Computed values

compound; space group; theory; remark; E_form [eV atom⁻¹]
Al8Cu2Co3; Cmmm; PBEsol; -; -0.36
Al2RuNb; P4/mmm; r2SCAN; -; -0.57
Ta2PtS2Se4; C2/m; SevenNet-0 (machine-learned potential); doubtful: it includes the strain energy of another functional's geometry; -0.76
Sr2Mg2SiSn; P2_1/m; optB86b-vdW; doubtful: it includes the strain energy of another functional's geometry; -0.52